Calculated properties

Q: What does r2SCAN give for NaMnInS3 in R3m?
A: The maximum local magnetic moment is 4.12 Bohr magnetons, the saturation magnetic polarisation J_s is 0.00 T and the ferromagnetic stabilization energy relative to the lowest competing magnetic order is -128 meV per magnetic atom.

Q: What does PBE give for Cs5GdS4 in P4_2/nmc?
A: The maximum local magnetic moment is 6.91 Bohr magnetons, the saturation magnetic polarisation J_s is 0.15 T and the ferromagnetic stabilization energy relative to the lowest competing magnetic order is 0.0 meV per magnetic atom.